Simulation summary

According to r2SCAN with a full core hole, an O atom (neighbours Zn at 1.94 Å (which has 3 O), Zn at 2.06 Å (3 O), In at 2.20 Å (5 O), In at 2.21 Å (5 O); 2.78 Å from the defect) at an O vacancy (charge +2; the missing O was bonded to 1 In and 3 Zn; nearest metals In at 2.0 Å, Zn at 2.0 Å, Zn at 2.3 Å, Zn at 3.1 Å and Zn at 3.2 Å) in amorphous InGaZnO4 of low density (4.75 g/cm³) (1 eV broadening, energy scale calibrated to ZnO's measured peak) (remark: such values missed their lab check; a learned potential made the glass) has an onset energy of the oxygen K-edge NEXAFS spectrum at the 0.25 Mb level of 531.87 eV, an O K-edge XAS centroid (528–548 eV) of 538.28 eV, a position of the 1st of 3 absorption peaks at the O K edge of 533.4 eV, an O K-edge absorption peak energy (2nd of 3 peaks) of 536.2 eV and an O K-edge absorption peak energy (3rd of 3 peaks) of 544.0 eV.